Within RPBE, S substituting for Ni at the Σ5 (310)[001] symmetric tilt grain boundary in CsCl-type NiAl (one solute atom per 0.78 nm²) (remark: not checked against measurements; the solute relaxes over 1 Å off that site) is found to have a lowest segregation energy, referenced to a substitutional site in bulk NiAl (negative values favour segregation) of -1.54 eV.